Computed values

| Compound | Case | Theory | Remark | Difference in vacancy-mediated diffusion activation energy from Ru self-diffusion, taken as barrier difference less vacancy binding energy [eV] |
|---|---|---|---|---|
| substitutional Ta on the Ru site in amorphous Ru₅₀Ta₅₀ | mean over sites | PBEsol on r²SCAN geometries | the same calculation in r2SCAN missed its lab check; a learned potential made the glass; only 2 sites gave a value; sites were chosen for an easy hop of the host's atom | -0.32 |
| substitutional W on the Ru site in amorphous Ru₅₀Ta₅₀ | mean over sites | PBEsol on r²SCAN geometries | the same calculation in r2SCAN missed its lab check; a learned potential made the glass; some hops don't start from their lowest state; only 2 sites gave a value; sites were chosen for an easy hop of the host's atom | -0.02 |
| substitutional Rh on the Ru site in amorphous Ru₅₀Ti₅₀ | mean over sites | PBEsol on r²SCAN geometries | the same calculation in r2SCAN missed its lab check; a learned potential made the glass; sites were chosen for an easy hop of the host's atom | -0.23 |
| substitutional Ir on the Ru site in amorphous Ru₇₂B₂₈ | mean over sites | r2SCAN | this method missed its lab check; a learned potential made the glass; sites were chosen for an easy hop of the host's atom | -0.09 |
| Pd on Ru's site in amorphous Ru50Ta50 | mean over sites | r2SCAN | this method missed its lab check; a learned potential made the glass; only 2 sites gave a value; sites were chosen for an easy hop of the host's atom | -0.27 |
| substitutional Mo on the Ru site in amorphous Ru₈₀P₂₀ | mean over sites | r2SCAN | this method missed its lab check; a learned potential made the glass; sites were chosen for an easy hop of the host's atom | -0.37 |
| Rh on Ru's site in amorphous Ru50Zr50 | mean over sites | PBEsol on r²SCAN geometries | the same calculation in r2SCAN missed its lab check; a learned potential made the glass; sites were chosen for an easy hop of the host's atom | -0.07 |